Calculated properties

* gas-phase dissociative ionization e⁻ + Ru(C6H6)(chd) → Ru(chd)⁺ + C6H6 + 2 e⁻, chd: 1,3-cyclohexadiene: B2GP-PLYP-D3(BJ)//ωB97X-D3(BJ) (remark: not checked against measurements) thermochemical onset at 0 K 9.71 eV
* gas-phase dissociative ionization e⁻ + Sn(OtBu)2 → Sn(OtBu)⁺ + OtBu + 2 e⁻: PBE0-D3(BJ)//ωB97X-D3(BJ) (remark: not checked against measurements) thermochemical onset at 0 K 9.67 eV
* gas-phase ion-pair formation e⁻ + Ti(NH2)2(NMe2) → Ti(NH2)(NMe2)⁺ + NH2⁻ + e⁻: ωB97M-V//ωB97X-D3(BJ) (remark: not checked against measurements) thermochemical onset at 0 K 9.42 eV
* the gas-phase dissociative electron attachment e⁻ + SnHBr3 → SnBr3 + H⁻: CCSD(T)//ωB97X-D3(BJ) (remark: not checked against measurements) thermochemical onset at 0 K 2.14 eV
* gas-phase dissociative ionization e⁻ + AlH3(py) → AlH3 + pyridine⁺ + 2 e⁻, py: pyridine: CCSD(T)//ωB97X-D3(BJ) (remark: not checked against measurements) thermochemical onset at 0 K 10.46 eV
* gas-phase reaction e + MoF2Cl → MoF2 + Cl⁺ + 2e: PBE0-D3(BJ)//ωB97X-D3(BJ) (remark: not checked against measurements) thermochemical onset at 0 K 17.12 eV
* the gas-phase ion-pair formation e⁻ + RuEt(CO)2 → RuEt(CO)⁻ + CO⁺ + e⁻: ωB97M-V//ωB97X-D3(BJ) (remark: not checked against measurements; unsure, as CCSD(T) disagrees; a ground state's spin is unsure) thermochemical onset at 0 K 15.26 eV
* the gas-phase dissociative ionization e⁻ + ZnMe(Me-amd) → ZnMe + Me-amd⁺ (rearranged) + 2 e⁻, Me-amd: N,N'-dimethylacetamidinato: PBE0-D3(BJ)//ωB97X-D3(BJ) (remark: not checked against measurements) thermochemical onset at 0 K 11.71 eV
* gas-phase ion-pair dissociation e⁻ + TaFCl2 → TaFCl⁺ + Cl⁻ + e⁻: CCSD(T)//ωB97X-D3(BJ) (remark: not checked against measurements; a ground state's spin is unsure) thermochemical onset at 0 K 9.29 eV
* gas-phase dissociative electron attachment e⁻ + n-C5H12 → CH3CHCH2CH2CH3 + H⁻, parent molecule: pentane: B2GP-PLYP-D3(BJ)//ωB97X-D3(BJ) (remark: not checked against measurements) thermochemical onset at 0 K 3.58 eV
* dissociative electron attachment to gas-phase WF3Cl3 yielding WF3Cl2⁻ + Cl: ωB97M-V//ωB97X-D3(BJ) (remark: not checked against measurements) thermochemical onset at 0 K -0.64 eV
* gas-phase ion-pair formation e⁻ + BCl(NMe2)2 → B(NMe2)2⁺ + Cl⁻ + e⁻: ωB97M-V//ωB97X-D3(BJ) (remark: not checked against measurements) thermochemical onset at 0 K 6.55 eV
* the gas-phase dissociative electron attachment e⁻ + pyrrole → C4H4N⁻ (SMILES C1=C[N]C=C1) + H: CCSD(T)//ωB97X-D3(BJ) (remark: not checked against measurements) thermochemical onset at 0 K 1.88 eV
* gas-phase dissociative electron attachment e⁻ + MgCl(OMe) → Mg(OMe) + Cl⁻: B2GP-PLYP-D3(BJ)//ωB97X-D3(BJ) (remark: not checked against measurements) thermochemical onset at 0 K 1.21 eV
* gas-phase dissociative electron attachment e⁻ + GeMe2Cl → GeMeCl⁻ + CH3: B2GP-PLYP-D3(BJ)//ωB97X-D3(BJ) (remark: not checked against measurements) thermochemical onset at 0 K 0.71 eV
* gas-phase ion-pair dissociation e⁻ + SiH3Br → SiH3⁺ + Br⁻ + e⁻: CCSD(T)//ωB97X-D3(BJ) (remark: not checked against measurements) thermochemical onset at 0 K 8.71 eV
* gas-phase dissociative electron attachment e⁻ + CH2=C=O → CH2C⁻ + O, parent molecule: ketene: CCSD(T)//ωB97X-D3(BJ) (remark: not checked against measurements) thermochemical onset at 0 K 6.72 eV
* the gas-phase dissociative electron attachment e⁻ + ZnMe2(NMe3) → ZnMe(NMe3)⁻ (as loosely held pieces) + CH3: ωB97M-V//ωB97X-D3(BJ) (remark: not checked against measurements) thermochemical onset at 0 K 2.62 eV
* gas-phase dissociative electron attachment e⁻ + InMeBr2 → InBr2 + CH3⁻: ωB97M-V//ωB97X-D3(BJ) (remark: not checked against measurements) thermochemical onset at 0 K 2.58 eV
* gas-phase dissociative electron attachment e⁻ + Ge2 → Ge⁻ + Ge, parent molecule: digermanium: CCSD(T)//ωB97X-D3(BJ) (remark: not checked against measurements; an atom's spin-orbit lowering may be too small) thermochemical onset at 0 K 1.42 eV
* the gas-phase dissociative electron attachment e⁻ + Ga(acac) → Ga + acac⁻, acac: acetylacetonato: r2SCAN-D4//ωB97X-D3(BJ) (remark: not checked against measurements) thermochemical onset at 0 K 1.62 eV
* gas-phase ion-pair formation e⁻ + SnMe2(CF3) → SnMe2⁺ + CF3⁻ + e⁻: r2SCAN-D4//ωB97X-D3(BJ) (remark: not checked against measurements) thermochemical onset at 0 K 7.74 eV
* gas-phase dissociative electron attachment e⁻ + GaMe(OSiMe3) → Ga(OSiMe3) + CH3⁻: ωB97M-V//ωB97X-D3(BJ) (remark: not checked against measurements) thermochemical onset at 0 K 0.69 eV
* gas-phase ion-pair dissociation e⁻ + LaHCl2 → LaHCl⁺ + Cl⁻ + e⁻: PBE0-D3(BJ)//ωB97X-D3(BJ) (remark: not checked against measurements) thermochemical onset at 0 K 7.54 eV